{"formula": "Zn3S2Te", "sg": "I-4m2", "case": "(001) biaxial strain, ε = -3%", "xc": "HSEsol", "calculated minimum vertical band gap [eV]": 1.838}